DFT results

| Compound | Space group | Method | Result |
|---|---|---|---|
| HfZrRu2Sb2 | P-4m2 | DFT-r2SCAN | calculated density 9.503 g cm⁻³; average nearest-neighbor distance 2.725 angstrom; mean bond length at the Hf site for 4-fold coordination 2.720 angstrom; mean bond length at the Zr site for 4-fold coordination 2.736 angstrom |
| CdGa2Se2Te2 | C2 | DFT-PBEsol | calculated density 5.563 g cm⁻³; average nearest-neighbor distance 2.521 angstrom; length of lattice vector a 8.261 angstrom; lattice parameter b 11.18 angstrom; c lattice constant 5.893 angstrom; lattice parameter β (conventional cell) 133.2 degrees |
| AuLaNaAs | No. 216 | DFT-r2SCAN | calculated density 7.476 g cm⁻³; average nearest-neighbor distance 3.151 angstrom; length of lattice vector a 7.277 angstrom; average nearest-neighbor distance at the 8-coordinate As site 3.151 angstrom |
| Hg₂Cd₂SeTe₃ | No. 160 | DFT-r2SCAN | calculated density 6.695 g cm⁻³; average nearest-neighbor distance 2.772 angstrom; length of lattice vector a 4.574 angstrom; c lattice constant 44.67 angstrom; average nearest-neighbor distance at the 4-coordinate Hg site 2.828 angstrom |